Simulation summary

PBEsol+SOC predicts that tetragonal BaRaTe6 (P-4) has a longitudinal speed of sound in a polycrystal of 2.898 km/s, a transverse speed of sound in a polycrystal of 1.712 km/s and an elastic Debye temperature of 174.8 K.

DFT (PBEsol) gives LuRhF6 (R-3) (remark: without LO-TO splitting) a highest zone-center phonon frequency of 620 cm⁻¹.

DFT (PBEsol) predicts that tetragonal AlInMgS4 (I-4) has a mean electronic relative permittivity of 5.051, a long-wavelength refractive index (mean over directions) of 2.247 and a birefringence (extraordinary less ordinary index) of 0.030.

mBEEF gives BaCuO2 (Cmcm) a largest spin moment on one atom of 0.539 μB.